When an O atom (bonded to 1 Ga and 2 Zn at 1.80 to 2.01 Å) in a-InGaZnO (In:Ga:Zn = 2:1:2) (no defects, quench #3) is calculated with r²SCAN (remark: such values missed their lab check; a learned potential made the glass; the sign means little, as η is near 1), the quadrupole coupling C_Q of ¹⁷O is 3.22 MHz and the field-gradient asymmetry η is 0.94.
We ran r2SCAN on HSE06 geometries on the C interstitial in monoclinic zirconium(IV) oxide (P2_1/c) (charge +1, spin 1/2, about C1 symmetry, nucleus: Zr with 7 O at 2.08 to 2.24 Å and 1 C at 2.39 Å, 2.39 Å from the atom with the most spin) (remark: this charge is never the stable one) and found that its quadrupole coupling eQVzz/h of ⁹¹Zr is 32.0 MHz and its net spin on the atom (in its Voronoi cell) is 0.111 electrons.
We ran GGA-PBEsol on wurtzite GaN doped with 33.3% Sc on the cation sites ((0001) film, 0% biaxial strain, one Ga32Sc16N48 SQS, single-domain) (remark: not checked against measurements) and found that its piezoelectric constant e33 is 1.71 C/m², its piezoelectric constant e31 is -0.54 C/m², its piezoelectric constant e15 is -0.25 C/m² and its piezoelectric constant e31,f of a clamped film is -1.46 C/m².
When V3CAs (Cmcm) (crystal structure from r2SCAN, cell edges a, c, b in order of increasing length) is calculated with PBEsol + Boltzmann transport with a constant mean free path (remark: the same calculation in r2SCAN missed its lab check), the ordinary weak-field Hall coefficient at 295 K (negative if electron-like) (field along a) is -0.993 ×10⁻¹⁰ m³/C, the ordinary weak-field Hall coefficient at 295 K (negative if electron-like) (field along b) is -0.576 ×10⁻¹⁰ m³/C, the ordinary weak-field Hall coefficient at 295 K (negative if electron-like) (field along c) is -2.96 ×10⁻¹⁰ m³/C and the ordinary weak-field Hall coefficient at 295 K (negative if electron-like) (averaged over directions) is -1.51 ×10⁻¹⁰ m³/C.
We ran r2SCAN+rVV10 on a Hf atom (in C2H5Cl2HfO2; bonded to 2 O and 2 Cl, and to 2 O of the surface) of the adsorbed product of the step O-HfCl3* + glycol → O-HfCl2(OCH2CH2OH)* + HCl (earlier: HfCl4 binds at O-H and loses Cl as HCl) on SiO2(101) (α-cristobalite, single SiOH: 4.9 nm⁻²) (surface coverage 0.61 nm⁻²) (remark: the product may have lower forms) and found that its shortest bond length Hf-O is 1.98 Å, its longest bond length Hf-O is 2.32 Å, its shortest bond length Hf-Cl is 2.36 Å, its longest bond length Hf-Cl is 2.45 Å, its shortest bond length Hf-O (to the surface) is 1.94 Å and its longest bond length Hf-O (to the surface) is 2.35 Å.
We ran G0W0 from r2SCAN on free-standing monolayer h-BN (remark: the conduction band edge is a weakly bound state) and found that its theoretical band gap is 7.34 eV.
We ran HISS on near-interfacial V_O in an amorphous HfO2/Al2O3 bilayer, both layers amorphous (z = 4.2 Å into a-Al2O3 (z = 0 at interface 2), bonding neighbors: 3 Al) (remark: one site in one model; a nearby site is lower; a lower state of another sort isn't counted; a lower structure may be missing; the same calculation in HSE06 missed its lab check) and found that its effective correlation energy U (charge +1) is -1.36 eV.
When a Zn atom (neighbours O at 1.90, 1.92, 1.99 and 2.13 Å; nearest metal Zn at 2.83 Å; 2.36 Å from the defect) at interstitial H (charge +1; as a hydroxyl; nearest metals Zn at 2.3 Å, Zn at 2.4 Å, Zn at 2.4 Å, Zn at 2.6 Å and Zn at 2.7 Å) in amorphous In-Ga-Zn oxide (In:Ga:Zn = 1:1:4) is calculated with LAK ΔSCF on r2SCAN geometries (remark: not checked against measurements; a learned potential made the glass; includes a lasting rearrangement of the glass; without the cell's charged background, about 0.2 eV higher per unit of positive charge), the core-level Zn 2p binding-energy shift (relative to its element's mean in the defect-free film) is -0.18 eV.
We ran PBEsol ΔSCF on r2SCAN+rVV10 geometries on a C atom (bonded to 2 O and C) of intact adsorbed EtCOOH on uncovered (111) face of CoSi2 with a terminal silicon–cobalt–silicon trilayer (surface coverage 0.91 nm⁻²) (remark: not checked against measurements; at best metastable, as a reacted form is lower) and found that its core-level C 1s binding-energy shift (relative to C bonded to 2 O and C in gaseous EtCOOH, after adding the adsorbate-free surface's work function) is -2.11 eV.
We ran r2SCAN on HSE06 geometries on Sn incorporated on the Zn sublattice neighboring a missing Zn atom in zincite (zinc monoxide) (charge +2, spin 1, about Cs symmetry, nucleus: Zn with 4 O at 1.94 to 2.00 Å, 2.0 Å from the atom with the most spin, mean of 2 alike) and found that its quadrupole coupling eQVzz/h of ⁶⁷Zn is 13.2 MHz and its net spin on the atom (in its Voronoi cell) is 0.013 electrons.
We ran rev-vdW-DF2 on atomic silicon on Ir(100) (Si coverage 1.7 atoms/nm², lowest-energy site) (remark: this method missed its lab check on pure metals; the real surface reconstructs, unlike this one) and found that its adsorption energy (Si taken from solid Si, negative if exothermic) is -2.27 eV.
When the gas-phase reaction [Pb(OiPr)2]2 → 2 Pb(OiPr)2 is calculated with a collision-limit estimate on PBE0-D3(BJ) (remark: not checked against measurements), the log10 of an upper bound on the high-pressure rate constant in s⁻¹ (200 °C) is 2.1, the log10 of an upper bound on the high-pressure rate constant in s⁻¹ (300 °C) is 5.5 and the log10 of an upper bound on the high-pressure rate constant in s⁻¹ (400 °C) is 7.8.